HSE06 on r2SCAN geometries predicts that an In atom (with a share of the trapped electrons; neighbours O at 2.19, 2.20, 2.23, 2.24 and 2.28 Å; nearest metal Ga at 2.95 Å; 1.85 Å from the defect) at an O vacancy (charge 0; the missing O was bonded to 3 In and 1 Ga; nearest metals Ga at 1.4 Å, In at 1.9 Å, In at 2.2 Å, In at 2.6 Å and Ga at 3.4 Å) in amorphous InGaZnO4 (remark: such values missed their lab check, which had only other elements; a learned potential made the glass; the sign means little, as η is near 1) has a ¹¹⁵In quadrupole coupling C_Q (eQV_zz/h) of 78 MHz and an electric-field-gradient (EFG) asymmetry η of 0.85.

DFT (r2SCAN) predicts that vacancy-compensated Be-doped Pca2₁ HfO2, Be on 6.25% of cation sites and vacancies on 3.12% of O sites (no applied stress, random alloy modelled by one Hf30Be2O62 SQS, single-domain, axis convention: 1 the longest axis, 3 parallel to P on the fluorite-referenced branch) (remark: not checked against measurements) has a second-order elastic constant C11 of 323 GPa, a second-order elastic constant C22 of 376 GPa, a second-order elastic constant C33 of 385 GPa, a second-order elastic constant C23 of 126 GPa, a second-order elastic constant C13 of 101 GPa and a second-order elastic constant C12 of 124 GPa.

r2SCAN+rVV10 gives orthorhombic Pca21 ZrO2 in which Y takes 12.5% of the metal sites by filling one adjacent metal plane after another normal to the a axis and 3.12% of the O atoms are removed to balance the charge (zero stress, Zr28Y4O62 supercell, homogeneous switching via Pbcm with O atoms crossing the cation planes) (remark: not checked against measurements; the polar phase is strongly distorted; includes an atom's hop to another site) an energy barrier for polarization reversal of 147.4 meV per formula unit, an energy difference between the reversed and initial states at fixed dopant positions of 13.9 meV per formula unit and a Ps = ΔP/2 along the c axis of 68.2 μC/cm2.

r2SCAN+rVV10 gives one He atom in GeS2 in non-crystalline form (guest at the saddle point, in the migration bottleneck of one glass model, centred 2.25 Å from the nearest atom before gas insertion, tightest contact He to S 2.66 Å) (remark: a learned potential made the glass) a He Bader charge of -0.03 e, a largest shift in position of a host atom of 0.46 angstrom and a strain energy E_strain of the host glass of 0.12 eV.